According to HSE06-D3(BJ)//r2SCAN+rVV10, the reaction Ga* + Cl* + iPrOH(g) → Ga(OiPr)* + HCl(g) at a top Ga atom (originally bonded to 3 N and 2 Cl) on GaN(0001) with three Cl for every four top Ga atoms (1.05 nm² cell) (remark: not checked against measurements; the polar slab has an unscreened field) has a ΔE of ligand uptake of 0.50 eV. At the r2SCAN molecular dynamics level, the recoil ejection of Ti from the surface of bare C54-TiSi2(001) (kick along the outward normal to the Ti atom, which has 2 Ti-Ti and 8 Ti-Si bonds to the surface and lies 0.07 Å below the highest atom, 1.57 nm² cell at 0 K, one trajectory after a recoil of 7.239 eV) shows a largest force drawing Ti back toward the surface of 2.87 eV/Å, a titanium height increase Δh at peak force of 0.61 Å, an exit angle relative to the surface normal as the titanium breaks free of 15 deg, a surface-parallel component of the Ti kinetic energy at escape of 0.04 eV, a slab kinetic energy as the Ti atom clears the surface of 0.46 eV and a largest substrate-atom displacement u_max at the instant the emitted Ti gets clear of 0.37 Å. According to HSE06-D3(BJ)//r2SCAN+rVV10, the reaction Zr* + 4 F* → Zr vacancy + ZrF4(g) at a top Zr atom (originally bonded to 6 F; already out on the surface, 6.4 Å from its lattice site) on fluorinated monoclinic ZrO2(-111), with 18.0 F per nm² (in a rebuilt form of the surface, 1.33 nm² cell) (remark: not checked against measurements; the surface has many rebuilt forms, and lower ones may exist; the surface is metastable, as it has a lower form) has a desorption energy (E_des) of the etch product of 2.46 eV. According to DFT (r2SCAN), F at the coincidence interface of Cu(111) with C-terminated 3C-SiC(-1-1-1) (one solute atom per 0.72 nm², matched at 13:9 surface cells, rotated by 13.9°, SiC strained by -1.4% and -1.4%) (remark: not checked against measurements; an idealized interface, with no sites tried inside the SiC; includes a transfer of charge that parted faces wouldn't have) has a surface segregation energy E_seg^surf relative to substitution in bulk Cu, solute on the SiC fracture surface (negative if bound) of -2.47 eV. According to r2SCAN+rVV10, the band of the C-C stretch of CH3 bonded to C (mixed with the skeletal bend at C bonded to two C and O; the 3rd highest in wavenumber of 3 such; 2 modes per cell) at the reacting site after the step Cu(acac)2 → Cu(acac)* + acac* on bare ruthenium (0001) substrate (1.0 nm² cell) (remark: such values missed their lab check in r2SCAN+rVV10; the product may have lower forms) has a minimum harmonic wavenumber among the band's modes of 640 cm-1 and an upper end of the band's harmonic frequency range of 646 cm-1. According to r2SCAN ΔSCF, an O atom (neighbours Ga at 1.92 Å (which has 3 O), In at 2.19 Å (6 O), In at 2.21 Å (5 O), In at 2.42 Å (6 O); 2.7 Å from the defect) at an O vacancy (charge 0; the missing O was bonded to 2 In and 2 Ga; nearest metals Ga at 1.6 Å, Ga at 1.7 Å, In at 2.6 Å, In at 2.8 Å and Ga at 3.4 Å) in indium gallium oxide (amorphous, 2 In per 1 Ga) (remark: not checked against measurements; a learned potential made the glass; includes a lasting rearrangement of the glass) has an O 1s core-level binding energy shift relative to the O average in the defect-free film of 0.55 eV. According to r2SCAN+rVV10, one hafnium atom on free-standing monolayer 1H-MoSe₂ with a vacancy of one molybdenum and all its six selenium neighbours (where it lands) has a Bader charge on the Hf atom of 1.65 e, a Hirshfeld magnetic moment of Hf of 0.02 Bohr magnetons, a total magnetic moment of 2 Bohr magnetons, a shortest Hf-Se distance of 2.68 Å and a shortest Hf-Mo distance of 3.06 Å. At the PBEsol on rescaled r2SCAN geometries level, a suspended 1.06 nm diameter [2-1-10]-oriented nanowire of Cu₂Al₃ (P-3m1) (25 atoms per repeat, as Al15Cu10, 300 K, current along the wire) (remark: not checked against measurements; run without spin, though it may be magnetic) shows a Sharvin conductance of 7.29 G₀, a ballistic conductance normalised to cross-sectional area of 0.638 ×10¹⁵ S/m², a ballistic conductance per area normalized to the bulk value of 1.10 and a conductivity normalised by its bulk value at the same constant τ of 0.824. According to harmonic transition-state theory on RPBE//rev-vdW-DF2, scission of SiH₃N(CH₃)₂* into N(CH₃)₂* and SiH₃* on Si-terminated WSi₂ (112) in its tetragonal form, precovered with 4.8 CH₃ per nm² (1.24 nm² cell) (remark: the layer rearranges into a higher form than its reference, and a lower one may exist; may be too fast, as any rise to the separated fragments isn't counted; the reactant is unbound in this method, so this means little) has a log10(kf/s⁻¹) at 200 °C of -14.6, a log10(kf/s⁻¹) at 300 °C of -10.3 and a log10(kf/s⁻¹) at 400 °C of -7.2. At the collision theory for hard spheres 5 Å across level, the gas-phase oxidative addition Ir(C₂H₄)(acac) + SiH₂Cl₂ → Ir(SiH₂Cl)(C₂H₄)(acac)Cl (acac: acetylacetonate) (remark: not checked against measurements; no saddle was found, and the real rate may be far lower; may be far slower at low pressure) shows an upper limit to log₁₀ k at 100 °C (high-pressure limit, k in cm³ molecule⁻¹ s⁻¹) of -9.6, an upper limit to log₁₀ k at 200 °C (high-pressure limit, k in cm³ molecule⁻¹ s⁻¹) of -9.5, an upper limit to log₁₀ k at 300 °C (high-pressure limit, k in cm³ molecule⁻¹ s⁻¹) of -9.5 and an upper limit to log₁₀ k at 400 °C (high-pressure limit, k in cm³ molecule⁻¹ s⁻¹) of -9.5. At the RPBE on rescaled r2SCAN geometries level, one N atom captured by the Ru monovacancy in RuO₂ (P4₂/mnm) (remark: not checked against measurements; run without spin, though r2SCAN would give the crystal moments) shows a log10 of the vacancy-to-host-atom ratio at which half of the nitrogen is trapped at 100 °C of -34.4, a log10 of the vacancy-to-host-atom ratio at which half of the nitrogen is trapped at 400 °C of -18.9 and a log10 of the vacancy-to-host-atom ratio at which half of the nitrogen is trapped at 800 °C of -11.7. According to ωB97M-V/SMD//B3LYP-D4, the second transition state in the aqueous cleavage of the Si-O bond of Si(OH)3-OH by acid hydrolysis with H3O⁺ (1 further explicit water, etchant at 1 mol/L, associative path; at this point: Si-O breaks and H transfer) has a Wiberg bond order between the central Si and the leaving O of 0.19, an intrinsic atomic orbital (IAO) charge on the Si center of 1.94 e and an IAO charge q(O) of the leaving atom of -0.72 e. At the HSE06 on r2SCAN geometries level, a Ga atom (with a share of the trapped electrons; neighbours O at 1.90, 1.91, 1.93 and 2.21 Å; nearest metal Ga at 2.48 Å; 1.76 Å from the defect) at an O vacancy with one H 2.6 Å away (charge -1; as H on metal; the missing O was bonded to 4 Ga; the metals nearest to the vacant site are Ga at 1.5 Å, Ga at 1.8 Å, Ga at 2.3 Å, Ga at 2.3 Å and Ga at 3.3 Å) in Ga₂O₃ (amorphous) (remark: such values missed their lab check; a learned potential made the glass; metals trap two of the electrons) shows a ⁷¹Ga quadrupolar coupling constant C_Q of -20.8 MHz and a quadrupolar asymmetry parameter ηQ of 0.14. At the hybrid DFT (HSE06) level, an As dangling bond (backed by two Ga and one Al) with S in place of the As near the interface of Al2O3 on As-terminated GaAs(001) (1.0 Å into the GaAs from interface 2, the lower As-terminated (001) face of GaAs against Al2O3) (remark: one site in one model; this method missed its lab check) shows an isotropic 75As hyperfine splitting constant of the atom bearing the most spin density, in the +1 charge state of 79.5 MHz. According to ωB97M-V/SMD//B3LYP-D4 with no outer waters, [Ru(C₂H₄NO₂)(OH)₃(H₂O)] in water (octahedral, triplet, ligand bound by 1 amine N and 1 carboxyl O; ligand, in any protonation state: glycinate) has a HOMO energy of -9.787 eV, a lowest unoccupied molecular orbital (LUMO) energy (state may be diffuse) of -1.080 eV, a ΔE_solv (continuum model) of -175.9 kJ/mol and a net dipole moment of 11.51 D. According to r2SCAN+rVV10, one Ag atom on free-standing monolayer graphene with a V2 defect singly H-terminated at all 4 rim sites (at the transition state for passing through) has a shortest Ag-H distance of 2.07 Å. At the r2SCAN on HSE06 geometries level, a defect pair of a S-on-O substitution and a Na-on-Zn substitution in wurtzite ZnO (P6₃mc) (charge 0, spin 1/2, about C3v symmetry, nucleus: Zn with 3 O at 1.93 to 1.96 Å and 1 S at 2.28 Å, 2.28 Å from the atom with the most spin, mean of 3 alike) (remark: this charge is never the stable one; the isotropic part lacks core polarization) shows an a_iso(⁶⁷Zn) of -11.0 MHz and an axial hyperfine parameter b(⁶⁷Zn) (where A∥ = a + 2b) of -1.33 MHz. At the binary-encounter-Bethe (BEB) theory on G0W0 levels//ωB97X-D3(BJ) level, gaseous SrMe (name: methylstrontium) (remark: not checked against measurements) shows a σ_ion (total, electron impact, 50 eV) of 10.0 Å², a σ_ion (total, electron impact, 70 eV) of 9.37 Å², a σ_ion (total, electron impact, 100 eV) of 8.28 Å², a σ_ion (total, electron impact, 200 eV) of 5.80 Å², a σ_ion (total, electron impact, 500 eV) of 3.11 Å² and a σ_ion (total, electron impact, 1000 eV) of 1.82 Å². According to r2SCAN+rVV10, aniline adsorbed on amorphous Si3N4 with 4.3 F and 4.3 NH per nm² (coverage 0.86 per nm², intact) (remark: one small patch, and a learned potential made the glass; the surface is metastable, as it has a lower form) has a distortion energy of the surface on adsorption of 0.64 eV, a deformation energy of the adsorbate of 0.05 eV, an interaction term of the adsorption energy, with adsorbate and surface in their deformed geometries of -1.60 eV and a change in nonlocal dispersion energy on adsorption of -0.43 eV. According to r2SCAN with a full core hole, an O atom (neighbours Ga at 1.82 Å (which has 4 O), In at 2.08 Å (6 O), In at 2.13 Å (5 O)) in amorphous In-Ga-Zn oxide (In:Ga:Zn = 3:1:1) (defect-free, quenched sample 6, 1 eV broadening, energy scale calibrated to ZnO's measured peak) (remark: such values missed their lab check; a learned potential made the glass) has a photon energy at which the O K-edge absorption cross section first reaches 0.25 Mb of 532.01 eV, an absorption-weighted mean photon energy ⟨E⟩ at the O K edge from 528 to 548 eV of 538.51 eV, an energy position of peak 1 of 4 in the O K-edge X-ray absorption near-edge structure of 533.8 eV, an O K-edge XAS peak position (peak 2 of 4) of 536.0 eV, an E_peak (O K-edge absorption, peak 3 of 4) of 538.2 eV and an energy of the 4th of 4 peaks in the oxygen K-edge X-ray absorption spectrum of 541.3 eV. According to DFT (r2SCAN), InP (space group F-43m) doped with Sb to 1.2×10²¹ cm⁻³ (6.25% substitution of P) (periodic array of neutral dopants, at the undoped r2SCAN+rVV10 lattice, no spin-orbit coupling) (remark: not checked against measurements) has a calculated Eg (undoped host) of 1.076 eV and a calculated energy gap between the highest occupied and lowest unoccupied bands of the doped cell on the k-point mesh of 1.026 eV. According to r2SCAN on HSE06 geometries, a defect pair of Li at an interstitial site and a Mg-on-Si substitution in α-quartz SiO₂ (charge +1, spin 1, about C2 symmetry, nucleus: O with 1 Si at 1.68 Å and 1 Mg at 1.96 Å, with the most spin, mean of 2 alike) (remark: the ground state is unsure; in a test radical the isotropic part was over 25% off the all-electron value) has a ¹⁷O isotropic hyperfine coupling constant of -43.7 MHz and an anisotropic ¹⁷O hyperfine coupling constant b (A∥ = a + 2b) of -58.9 MHz. According to HSE06-D3(BJ) on r2SCAN+rVV10 geometries, one Se atom on free-standing monolayer 1H-MoS2 with two S vacancies, one in each face and as close as they can be (remark: r2SCAN+rVV10 missed the one such barrier measured; bonds of the sheet break open; partly strain, at r2SCAN+rVV10's lattice constant) has a transition-state energy ETS for penetration (isolated-atom reference) of -2.43 eV and a transmission transition-state energy referenced to the adsorbed atom on the undefected layer of -0.83 eV. According to DFT (r2SCAN), a free-standing 3.66 nm thick (001) film of Al3Zr (I4/mmm) (D023 structure, 25 atomic layers, both faces Al-terminated and cut 2.14 Å above the next Al/Zr layer) (remark: this method missed its lab check on elements' work functions) has a workfunction ϕ of 4.20 eV. According to DFT (PBEsol), monoclinic (P21/c) Hf0.5Zr0.5O2 with La on 6.25% of the cation sites and W on 3.12% of the cation sites (stress-free, one quasi-random Zr15Hf14La2WO64 cell) (remark: not checked against measurements) has an average ion-clamped dielectric constant ε∞ of 5.21. According to ωB97M-V without VV10//ωB97X-D3(BJ), gaseous W(CO)4(py) (name: tetracarbonyl(pyridine)tungsten) (remark: not checked against measurements) has a rotationally averaged electronic polarisability in the static limit of 26.9 Å3. At the HSE06 on r2SCAN+rVV10 geometries level, a 6-layer WS₂ film with stacking AbA BcB CaC BcB AbA BcB, lettered from the bottom (sites lettered from the bottom, anions in capitals) (remark: not checked against measurements) shows an electrostatic potential offset of layer 2 relative to layer 1 (averaged over each layer's atoms, layers labelled from the bottom) of -41.6 mV, an electrostatic potential offset of layer 3 relative to layer 2 (averaged over each layer's atoms, layers labelled from the bottom) of -48.7 mV, an electrostatic potential offset of layer 4 relative to layer 3 (averaged over each layer's atoms, layers labelled from the bottom) of 49.1 mV, an electrostatic potential offset of layer 5 relative to layer 4 (averaged over each layer's atoms, layers labelled from the bottom) of 49.0 mV and an electrostatic potential offset of layer 6 relative to layer 5 (averaged over each layer's atoms, layers labelled from the bottom) of -54.1 mV. At the DFT (r2SCAN) level, a Ge dangling bond (backed by two Si and one Ge) near the interface of SiO2 on relaxed Si0.25Ge0.75(001) (0.9 Å into the Si0.25Ge0.75 from interface 1, total charge 0, reaction: Ge• + HF → Ge-F + H) (remark: one path at one site in one model; the released atom ends up bonded, not free; an end point may not be fully relaxed; the products have a lower arrangement; not checked against measurements) shows a final-state energy on the reaction path, measured from the unreacted neutral dangling bond and isolated HF of 0.01 eV. At the DFT (PBEsol) level, the band of the bend of GeH bonded to Ge and two Si (2 modes per cell) at the reacting site after the step SiH3CH3(g) → SiH2CH3* + H* (at two bonded surface atoms (bare Ge and bare Ge)) on otherwise H-covered Si(110) (1.3 nm² cell) (remark: the product may have lower forms) shows an intensity-weighted band center in the harmonic approximation of 548 cm-1. According to PBEsol ΔSCF on HSE06 geometries, an Al atom (bonded to 4 O at 1.76 to 1.81 Å; 2.3 Å from the defect's centre; 4.7 Å into the amorphous Al2O3 from the interface at the Ga face (0001) of GaN) at interstitial H (charge +1; 2.6 Å into the amorphous Al2O3 from the interface at the Ga face (0001) of GaN) in a stack of GaN(0001)–Al₂O₃ interface structure (remark: atoms' shifts narrowly missed their lab check; one small model of the interface; the glass has partly ordered; the frozen core made Al's shifts 12% off in test molecules) has an Al 2p chemical shift relative to the same atom in the absence of the defect of 0.87 eV, an initial-state term of ΔEB(Al 2p) relative to the same atom in the defect-free model of 0.87 eV and a final-state (screening) contribution to the Al 2p binding energy shift relative to the same atom in the defect-free structure of 0.00 eV. At the r2SCAN+rVV10 level, SiMe2Cl2 adsorbed on bare monoclinic ZrO2(-111) (coverage 0.75 per nm², intact) (remark: at best metastable, as a reacted form is lower in r2SCAN+rVV10) shows a sum of the net atomic Bader charges over the adsorbate of 0.03 e and a vacuum level shift ΔE_vac due to adsorption of -0.85 eV. At the PBEsol on r2SCAN geometries level, an Sb atom dissolved interstitially in amorphous Ni₆₀Nb₄₀ (relaxed from the largest voids, mean over sites) (remark: not checked against measurements; a learned potential made the glass) shows an incorporation energy with respect to bulk Sb of 0.38 eV and a solution energy at the saddle point of the lowest-barrier hop, relative to bulk Sb of 2.07 eV.